Computed values

Crystal  Space group  Case  Theory  Result  lab value
TaW2Pd  P4/nmm  -  r2SCAN meta-GGA  density 16.90 g/cm³; E_hull (compound itself excluded from the hull) 28 meV per atom; atomisation energy per atom 7.20 eV atom⁻¹; density of states at the Fermi level 0.36 per eV per atom  -
NbGe2  Pnma  -  r2SCAN meta-GGA  density 7.74 g/cm³; E_hull (compound itself excluded from the hull) 76 meV per atom; atomisation energy per atom 4.97 eV atom⁻¹; density of states at the Fermi level 0.52 per eV per atom  NbGe2 (CrSi2 type, P6222): density 8.2 g/cm³ (x-ray density)
Ca2Cu6Pt7AuO24  P-1, triclinic  -  HSE06 hybrid DFT  density 9.52 g/cm³; E_hull (compound itself excluded from the hull) 88 meV per atom  -
Ba24AgIn15P32  P1, triclinic  treated as non-magnetic  HSEsol  density 4.84 g/cm³  -
Li6Zn3Ga2WS12  P222  -  r2SCAN meta-GGA  density 3.21 g/cm³; E_hull (compound itself excluded from the hull) 52 meV per atom; atomisation energy per atom 3.71 eV atom⁻¹  -
Cu3Te3I  P-421m  no spin  r2SCAN+rVV10  density 6.36 g/cm³; atomisation energy per atom 3.07 eV atom⁻¹; density of states at the Fermi level 0.485 per eV per atom  -
YPaO4  C2/m, monoclinic  -  r2SCAN meta-GGA  density 8.22 g/cm³; E_hull (compound itself excluded from the hull) 14 meV per atom; atomisation energy per atom 7.65 eV atom⁻¹  -
PrSi2 (praseodymium disilicide)  I41/amd, tetragonal  -  r2SCAN meta-GGA  density 5.15 g/cm³; E_hull (compound itself excluded from the hull) 10 meV per atom; density of states at the Fermi level 0.46 per eV per atom  density 5.64 g/cm³ (tetragonal, theoretical density)
ScSiS3  R-3  -  r2SCAN+rVV10  density 2.65 g/cm³; E_hull (compound itself excluded from the hull) 40 meV per atom; atomisation energy per atom 5.06 eV atom⁻¹  -
LaGaC6  C2/m  no spin  r2SCAN+D4  density 4.67 g/cm³; density of states at the Fermi level 0.117 per eV per atom  -
σ-W2Ir  -  -  r2SCAN meta-GGA  density 20.14 g/cm³; atomisation energy per atom 7.76 eV atom⁻¹; density of states at the Fermi level 0.713 per eV per atom  -
Hf3Hg2B5  P-3m1, trigonal  -  r2SCAN meta-GGA  density 12.83 g/cm³; atomisation energy per atom 5.89 eV atom⁻¹; density of states at the Fermi level 0.191 per eV per atom  -